{"formula": "AuCuLa10", "sg": "I4/mmm, no. 139", "xc": "rVV10", "remark": "doubtful: it includes the strain energy of another functional's geometry", "formation energy referenced to the P4/mmm phases of La5Au and La5Cu [meV per atom]": 2.657}